First-principles data

At the r2SCAN level, Y2N (I41/amd, tetragonal) shows a D(E) averaged from about 0.4 eV below to about 0.4 eV above E_F of 0.823 states/eV per atom.